Calculated properties

| Crystal | Case | Method | Remark | ⁷³Ge hyperfine principal value A_1 (ordered by increasing magnitude) [MHz] | ⁷³Ge A-tensor principal component (second largest in magnitude) [MHz] | Largest-magnitude principal value of the ⁷³Ge hyperfine tensor [MHz] |
|---|---|---|---|---|---|---|
| Ge | H-C pair (H_i–C_Ge), at the measured lattice, charge 0, spin 1/2, about C3v symmetry, nucleus: Ge with 4 Ge at 2.44 to 2.45 Å, 5.98 Å from the atom with the most spin, mean of 3 alike | HSE06 | the isotropic part lacks core polarization | -9.61 | -9.87 | -13.3 |